Calculations on an O atom (bonded to 4 Al at 1.79 to 2.06 Å; 4.5 Å from the defect's centre; 4.1 Å into the amorphous Al2O3 from the interface) at an O vacancy (charge 0; 3.1 Å into the amorphous Al2O3 from the interface) in a stack of amorphous ZrO2 on amorphous Al2O3 with PBEsol ΔSCF on HSE06 geometries (remark: atoms' shifts narrowly missed their lab check; one small model of the interface; includes a wider rearrangement of the stack) yield a core-level O 1s binding-energy shift (relative to the same atom without the defect) of 0.87 eV, an initial-state part of the O 1s shift (relative to the same atom without the defect) of 1.08 eV and a final-state (screening) part of the O 1s shift (relative to the same atom without the defect) of -0.21 eV.
Calculations on an O atom (neighbours In at 2.08 Å (which has 6 O), In at 2.16 Å (5 O), In at 2.26 Å (5 O), In at 2.26 Å (6 O)) in amorphous In-Ga-Zn oxide (In:Ga:Zn = 2:1:1) (defect-free, quenched sample 3) with LAK ΔSCF on r2SCAN geometries (remark: not checked against measurements; a learned potential made the glass) yield a core-level O 1s binding-energy shift (relative to its element's mean in the defect-free film) of 0.16 eV.
With PBEsol ΔSCF on HSE06 geometries, we obtain for an O atom (bonded to 2 Si at 1.63 Å with an angle of 162°; 0.9 Å into the Si from the interface) in a stack of nitrided SiO2 on (001) silicon (remark: atoms' shifts narrowly missed their lab check; one small model of the interface; includes this model's interface dipole) a core-level O 1s binding-energy shift (relative to the mean line inside the amorphous SiO2) of -1.17 eV, an initial-state part of the O 1s shift (relative to the mean line inside the amorphous SiO2) of 0.06 eV and a final-state (screening) part of the O 1s shift (relative to the mean line inside the amorphous SiO2) of -1.23 eV.
Calculations on an O atom (in CH3O; bonded to C, and to 3 Mo of the surface) of reacted MeOH (split into CH3O (on Mo) and H (on Mo)) on bare Mo(110) surface (adsorbed at an areal density of 0.89/nm²) with RPBE ΔSCF on r2SCAN+rVV10 geometries (remark: not checked against measurements; other products may be lower) yield a core-level O 1s binding-energy shift (relative to O bonded to H and C in gaseous MeOH, after adding the adsorbate-free surface's work function) of -2.41 eV.
Calculations on an O atom (neighbours Ga at 1.86 Å (which has 4 O), Zn at 2.01 Å (4 O), In at 2.11 Å (6 O)) in amorphous indium gallium zinc oxide with an atomic ratio of In:Ga:Zn = 2:2:1 (defect-free quenched configuration #2) with LAK ΔSCF on r2SCAN geometries (remark: not checked against measurements; a learned potential made the glass) yield a core-level O 1s binding-energy shift (relative to its element's mean in the defect-free film) of -0.31 eV.
Calculations on an O atom (of a hydroxyl; neighbours In at 2.12 Å (which has 6 O), In at 2.20 Å (5 O); H at 0.968 Å; 0.97 Å from the defect) at an O vacancy holding two H (charge +2; as one H on metal and a hydroxyl; the missing O was bonded to 3 In; nearest metals In at 1.8 Å, In at 2.3 Å, In at 2.3 Å, In at 3.2 Å and In at 3.6 Å) in amorphous indium gallium zinc oxide with an atomic ratio of In:Ga:Zn = 10:1:1 with LAK ΔSCF on r2SCAN geometries (remark: a learned potential made the glass; without the cell's charged background, about 0.2 eV higher per unit of positive charge) yield a core-level O 1s binding-energy shift (relative to its element's mean in the defect-free film) of 1.85 eV.
Calculations on an O atom (neighbours Zn at 1.89 Å (which has 4 O), Zn at 2.03 Å (4 O), Zn at 2.04 Å (3 O), In at 2.45 Å (6 O); 2.59 Å from the defect) at an O vacancy (charge 0; the missing O was bonded to 1 In and 3 Zn; nearest metals Zn at 1.6 Å, Zn at 1.8 Å, In at 1.9 Å, Zn at 2.5 Å and Ga at 3.3 Å) in amorphous InGaZnO4 (a-InGaZnO4) with HSE06 ΔSCF on r2SCAN geometries (remark: not checked against measurements; a learned potential made the glass) yield a core-level O 1s binding-energy shift (relative to its element's mean in the defect-free film) of -0.53 eV.
Calculations on an O atom (bonded to 3 Ga at 1.89 to 2.21 Å and 1 In at 2.19 Å; 6.1 Å into the amorphous InGa3Zn2O8 from the interface) in a stack of a-HfO2/a-InGa3Zn2O8 stack with HSE06 ΔSCF (remark: atoms' shifts narrowly missed their lab check; one small model of the interface) yield a core-level O 1s binding-energy shift (relative to the mean line inside the amorphous InGa3Zn2O8) of 0.43 eV.